formula & case & functional & remark & log10 of the backward rate constant in s⁻¹ (300 °C, per site at unit coverages) \\
\hline
reaction MoCp2* + H* → Mo(Cp)* + CpH* on Si-terminated hexagonal MoSi2(10-11) & - & harmonic transition-state theory on r2SCAN+rVV10//rev-vdW-DF2 & the same calculation in rev-vdW-DF2 missed its lab check on barriers; the path may rise further; only an estimate, as no saddle converged & -2.3 \\
the reaction CH3CH2I* → CH2CH2I* + H* on Rh(111) precovered with 3.0 CH2CHCH2 per nm² & 1.01 nm² cell & harmonic transition-state theory on rev-vdW-DF2 & this method missed its lab check on clean surfaces' barriers; the layer rearranges into a higher form than its reference, and a lower one may exist; an adsorbed state may be short-lived & 6.7 \\